Calculations on trigonal strontium zinc oxide in P3₁21, #152 with PBEsol yield an electron effective mass of 0.36 m_e. Calculations on monoclinic HgN₂ (mercury nitride) in C2/m, #12 with PBEsol yield an electron effective mass of 0.15 m_e. With PBEsol, we obtain for tetragonal HfZrTi₂P₂ (hafnium zirconium titanium phosphide) in I4mm, #107 an elastic constant C33 of 328.5 GPa, an elastic constant C44 of 96.47 GPa, a Poisson's ratio (Hill average) of 0.261, a longitudinal speed of sound in a polycrystal of 6.265 km/s, a transverse speed of sound in a polycrystal of 3.563 km/s and an elastic Debye temperature of 469.7 K. Calculations on orthorhombic NaLi₂TlI₄ (sodium lithium thallium iodide) in Cmmm, #65 with PBEsol yield a formation energy of -1.2 eV/atom. Calculations on In4GaSb3As2 in R3m with optB86b-vdW (remark: doubtful: it includes the strain energy of another functional's geometry) yield a formation energy of -0.1 eV/atom. With LDA, we obtain for CsAlSi in P63/mmc (remark: without LO-TO splitting) a highest zone-center phonon of 441 cm-1. Calculations on trigonal AlPSeSi in P3m1, #156 with SCAN+rVV10 yield a formation energy of -0.5 eV/atom. Calculations on AlTiZnGa in Pmmm with PBEsol+DMFT yield a largest lasting moment of a d shell in the paramagnet of 0.102 μB, a largest instantaneous moment of a d shell of 1.668 μB and a mass enhancement of the quasiparticles of 1.135. With HSE06, we obtain for hexagonal CaCu₂Ga₃ intermetallic in P6/mmm, #191 (remark: doubtful: it includes the strain energy of another functional's geometry) a formation energy of -0.3 eV/atom. Calculations on chalcopyrite zinc tin antimonide ((110) in-plane biaxial strain of +1.5%, no out-of-plane cell relaxation) with r2SCAN+SOC yield an energy relative to the unstrained cell of 4.839 meV/atom and a mean in-plane stress, positive in tension of 1.593 GPa. Calculations on tetragonal Y₁₀ZnIn intermetallic in I4/mmm, #139 with r2SCAN+rVV10 yield a volume of 30 Å³/atom. With HSE06, we obtain for monoclinic AsMg₂PSb₂Si₂ in C2, #5 a hole mass (harmonic mean over directions) of 0.242 m_e and an energy of mixing from Mg2Si2PAs3 and Mg2Si2PSb3 in the C2 structure of 24.36 meV/atom. With HSE06, we obtain for HgHf2Ti in P4/mmm a mean Fermi velocity of 3.045 10⁵ m/s. With evGW0@r2SCAN, we obtain for monoclinic Na₃Ag₂AuF₆ (sodium silver gold fluoride) in C2/m, #12 a calculated band gap of 4.6 eV. With PBEsol, we obtain for cubic Hg₄S₃Te in P4̄3m, #215 a shear modulus (Hill average) of 13.80 GPa, a Young's modulus (Hill average) of 38.15 GPa, a highest zone-centre vibration of the computed cell of 246.7 cm⁻¹, an energy of mixing from HgTe and HgS in the F-43m structure of 24.06 meV/atom, a Poisson's ratio (Hill average) of 0.383 and a longitudinal speed of sound in a polycrystal of 3.069 km/s. With PBEsol, we obtain for tetragonal Br₄I₂K₂LiSc in I4/m, #87 a hole mass (harmonic mean over directions) of 1.701 m_e, a shear modulus (Hill average) of 10.52 GPa, a Young's modulus (Hill average) of 26.82 GPa, an elastic constant C11 of 36.83 GPa, an elastic constant C12 of 10.55 GPa and an elastic constant C13 of 12.11 GPa.